We ran r2SCAN molecular dynamics on one impact of a neutral 15 eV He atom on bare W(100) (incident along the normal, on a line that passes 1.16 Å from W at the top and 1.63 Å from W at the top, slab at 0 K, depths below the host's highest atom, negative above it) (remark: one trajectory, not a mean) and found that its E_kin,proj(t = 18.7 fs) is 5.30 eV, its E_kin,proj(t = 23.7 fs) is 2.83 eV, its E_kin,proj(t = 26.7 fs) is 0.92 eV, its E_kin,proj(t = 30.2 fs) is 3.09 eV, its E_kin,proj(t = 43 fs) is 6.44 eV and its E_kin,proj(t = 52.6 fs) is 9.44 eV.